Compound  Case  Method  Remark  Average back-bond ICOHP to Ge before surface modification (bonds that stay intact, surface Ge that receives 1 added O) [eV]  Mean ICOHP of the intact Ge–Ge back bonds after modification, for surface Ge bonded to 1 added O [eV]
initially bare Ge(100), with buckled dimers (p(2×2)), after adsorbing 6.3 O per nm²  1.28 nm² cell  r2SCAN+rVV10  a rebuilt layer, which a real surface needn't reach; from a provisional projection  -4.72  -4.75